Simulation summary

3C-SiC (No. 216), hydrogen–vacancy complex (H_i–V_Si), 3C polytype, charge 0, spin 3/2, about C3v symmetry by HSE06 (remark: such values missed their lab check; a state with opposed spins is lower; not HSE06's ground state; not corrected for spin contamination) → D_SS 1335 MHz, spin-spin ZFS parameter abs(E_SS) 0.00 MHz